DFT results

## NaLuPd6O8 (space group Pm-3), Na_Pd× center, 32-atom cell, from the pure elements
r2SCAN+D3(BJ)-ATM results
ΔEf: -1.5 eV

## La6AsP2Te3 (space group P-1), P_i× center, 36-atom cell, from the pure elements
r2SCAN meta-GGA results
ΔEf: 1.3 eV

## Mg14InBi (space group P4/mmm), V_Mg× center (site 5 of 5), 32-atom cell, from the pure elements
DFT-LDA results
remark: doubtful: it includes the strain energy of another functional's geometry
ΔEf: 0.7 eV

## Fe5Co7Pt2 (space group C2/m), Co_Fe× center (next to 8 Co), 28-atom cell, from the pure elements
DFT (PBEsol) results
remark: doubtful: it relaxed to a cell whose proportions differ from the given one's by over 8%
ΔEf: 0.4 eV

## ordered W0.75Mo0.25Ge0.5Si1.5 (space group Pm), V_Si× center (next to 4 Ge, 1 Mo, 1 Si and 4 W), 24-atom cell, from the pure elements
PET-OMAD-S (machine-learned potential) results
ΔEf: 1.9 eV

## ordered In0.8Ga0.2Te0.8Se0.2 (space group Imm2), V_Te× center (site 1 of 4), 30-atom cell, from the pure elements
DFT (PBEsol) results
ΔEf: 1.3 eV

## Hf4GeC2Bi (space group P-6m2), V_C× center, 32-atom cell, from the pure elements
PET-OMat-S (machine-learned potential) results
ΔEf: 3.2 eV

## InAl5N3As3 (space group Cm), V_N× center (next to 4 Al), 36-atom cell, from the pure elements
vdW-DF3-opt1 results
remark: doubtful: it includes the strain energy of another functional's geometry
ΔEf: 2.7 eV

## Rh4PtAl5 (space group P4/mmm), V_Rh× center (site 1 of 2), 40-atom cell, from the pure elements
LAK results
remark: doubtful: it includes the strain energy of another functional's geometry
ΔEf: 2.1 eV

## Ga5AlN6 (space group C222), V_N× center (next to 4 Ga), 24-atom cell, from the pure elements
r2SCAN meta-GGA results
ΔEf: 4.0 eV

## AuAg6In2 (space group C2/m), neutral In vacancy, 36-atom cell, from the pure elements
SOGGA results
remark: doubtful: it includes the strain energy of another functional's geometry
ΔEf: 1.8 eV

## YZr2Cu9 (space group R-3m), neutral Cu vacancy (site 1 of 3), 36-atom cell, from the pure elements
HSE06 hybrid DFT results
remark: doubtful: it includes the strain energy of another functional's geometry
ΔEf: 2.0 eV

## La3IrAu (space group Cmcm), neutral H interstitial, 30-atom cell, from the pure elements
r2SCAN+SOC results
remark: doubtful: it includes the strain energy of another functional's geometry
ΔEf: -0.8 eV

## YCu3Al2 (space group P6/mmm), Y_i× center, 54-atom cell, from the pure elements
r2SCAN meta-GGA results
ΔEf: 1.6 eV

## V5O12 (space group P1), neutral V vacancy (site 4 of 5), 34-atom cell, O-rich
HSE06 hybrid DFT results
remark: doubtful: the cell, or its vacuum, may be too small for this result
ΔEf: 4.4 eV

## RuNi4Al5 (space group P4/m), V_Al× center (14-fold site), 30-atom cell, from the pure elements
HSE06 hybrid DFT results
remark: doubtful: it includes the strain energy of another functional's geometry
ΔEf: 3.2 eV

## AlPSSe3 (space group P1), Se_S× center, 36-atom cell, from the pure elements
r2SCAN meta-GGA results
ΔEf: 0.3 eV

## NbWIr6 (space group P-6m2), neutral H interstitial, 24-atom cell, from the pure elements
SG4 results
remark: doubtful: it includes the strain energy of another functional's geometry
ΔEf: 0.6 eV

## MgRh6SiAs3 (space group P-6m2), Si_As× center, 33-atom cell, from the pure elements
r2SCAN+SOC results
remark: doubtful: it includes the strain energy of another functional's geometry
ΔEf: -0.6 eV

## Ru2CuAl3 (space group P4/nmm), B_i× center, 24-atom cell, from the pure elements
r2SCAN meta-GGA results
ΔEf: 3.2 eV

## hP16-WB3 (space group P63/mmc), N_i× center, 48-atom cell, B-rich
OFR2 results
remark: doubtful: it includes the strain energy of another functional's geometry
ΔEf: 4.0 eV

## Ga2Al5BAs8 (space group Fmm2), Al_As× center (site 1 of 4), 32-atom cell, from the pure elements
r2SCAN meta-GGA results
remark: doubtful
ΔEf: 3.4 eV

## LaPdNiSb2 (space group P4/nmm), V_Ni× center, 30-atom cell, from the pure elements
MACE-MPA-0 (machine-learned potential) results
ΔEf: 0.6 eV

## ordered Ta0.125Nb0.875As0.375P0.625 (space group C2), V_P× center (site 1 of 3), 32-atom cell, from the pure elements
DFT (PBEsol) results
ΔEf: 4.7 eV

## Y3Co2Al9 (space group Immm), C_i× center, 28-atom cell, from the pure elements
MACE-MPA-0 (machine-learned potential) results
ΔEf: 0.3 eV

## Y2Ir5P2 (space group P4/mmm), V_P× center, 36-atom cell, from the pure elements
PET-OMat-S (machine-learned potential) results
ΔEf: 3.3 eV

## Hf3SiC (space group Cmcm), V_C× center, 30-atom cell, from the pure elements
SevenNet-0 (machine-learned potential) results
ΔEf: 2.2 eV

## ordered In0.25Ga0.5Al0.25Sb (space group P-42m), V_In× center, 32-atom cell, from the pure elements
r2SCAN meta-GGA results
ΔEf: 2.8 eV

## PtNi3O6 (space group R3), V_O× center (site 2 of 2), 40-atom cell, from the pure elements
r2SCAN meta-GGA results
ΔEf: 2.7 eV

## Mo6AgSe8 (space group R-3), neutral Se vacancy (next to 1 Ag and 3 Mo), 30-atom cell, from the pure elements
DFT (PBEsol) results
ΔEf: 2.2 eV

## Ti10CuSb5 (space group C2), H_i× center, 32-atom cell, from the pure elements
SevenNet-l3i5 (machine-learned potential) results
ΔEf: -0.4 eV

## YPd3AuB (space group P-31m), Pd_Y× center (18-fold site), 36-atom cell, from the pure elements
HSE06 hybrid DFT results
remark: doubtful: it includes the strain energy of another functional's geometry
ΔEf: 2.2 eV